Formula & Symmetry & System & Theory & Remark & Result \\
\hline
α-gallium mononitride & - & In-Fe pair (InGa–FeGa), charge +1, spin 2, about Cs symmetry, nucleus: Ga with 4 N at 1.93 to 1.99 Å, 3.24 Å from the atom with the most spin, mean of 2 alike & PBEsol on HSE06 geometries & - & C_Q(⁶⁹Ga) 11.9 MHz; net spin within the atom's Voronoi cell 0.011 electrons \\
monoclinic gallium sesquioxide & - & vacancy-In pair (VGa–InGa), charge -1, spin 1, on the Ga site with 4 O at a mean 1.84 Å and the Ga site with 6 O at a mean 2.00 Å, about Cs symmetry, nucleus: Ga with 6 O at 1.92 to 2.10 Å, 8.52 Å from the atom with the most spin, mean of 2 alike & HSE06 & - & C_Q(⁶⁹Ga) 12.4 MHz; asymmetry parameter of the electric-field-gradient (EFG) tensor 0.17; net spin within the atom's Voronoi cell -0.006 electrons; atomic s spin population ρ_s (PAW sphere) -0.005 electrons; PAW-sphere p spin population of the atom -0.007 electrons; integrated d spin density inside the atomic PAW sphere 0.002 electrons \\
alpha-Al2O3 & R-3c & Ga on Al's site next to La on Al's site, charge +2, spin 1, about C1 symmetry, nucleus: Ga with 5 O at 1.82 to 2.13 Å, part of the defect, 2.37 Å from the atom with the most spin & DD-PBE0 on HSE06 geometries & - & C_Q(⁶⁹Ga) 29.8 MHz; net spin within the atom's Voronoi cell -0.007 electrons \\
hafnium zirconate & No. 7 & Si-Ga pair (SiHf–GaHf), polar orthorhombic phase, Hf and Zr in alternate (001) planes, charge 0, spin 1/2, about C1 symmetry, nucleus: Ga with 4 O at 1.89 to 1.96 Å, part of the defect, 2.89 Å from the atom with the most spin & r2SCAN on HSE06 geometries & a lower, rearranged state exists & C_Q(⁶⁹Ga) 23.0 MHz; net spin within the atom's Voronoi cell -0.001 electrons \\